Simulation summary

ordered Hg<sub>0.6</sub>Zn<sub>0.4</sub>Se (Cm, #8), +3% uniaxial strain along [100], other dimensions held by HSE06 -> theoretical smallest direct gap 0.499 eV